Computed values

formula & space group & theory & avg. distance from Rb to its 13 NNs [Å] & avg. distance from Cs to its 13 NNs [Å] \\
\hline
Cs$_2$RbNbSe$_3$Te & Cm & DFT (r2SCAN) & 4.103 & 4.117 \\